{"formula": "low-density non-crystalline InGaZnO4 (mass density 5.24 g/cm³)", "case": "H atom (neighbours Ga at 1.67 Å (which has 3 O), Zn at 1.89 Å (3 O); nearest O at 2.70 and 2.76 Å) at an O vacancy holding one H (charge +1; as H on metal; the missing O was bonded to 1 In, 2 Ga and 1 Zn; nearest metals Ga at 2.0 Å, Ga at 2.0 Å, Zn at 2.1 Å, In at 2.4 Å and Zn at 3.7 Å)", "xc": "HSE06 on r2SCAN geometries", "remark": "such values missed their lab check, which had only other elements; a learned potential made the glass; the structure isn't a minimum in HSE06", "²H C_Q [MHz]": 0.065, "electric field gradient asymmetry parameter": 0.10}